Simulation summary

Al1 N1, complex of a Si substitutional on Al and a vacancy on the N sublattice, charge -3, spin 1/2, about Cs symmetry, nucleus: Al with 3 N at 1.91 to 1.93 Å and 1 Si at 2.35 Å, 2.35 Å from the atom with the most spin / r2SCAN on HSE06 geometries (remark: the isotropic part lacks core polarization) / ²⁷Al Fermi contact coupling A_iso -33.3 MHz / axial part b of the aluminum-27 hyperfine interaction (A∥ = A_iso + 2b) 1.60 MHz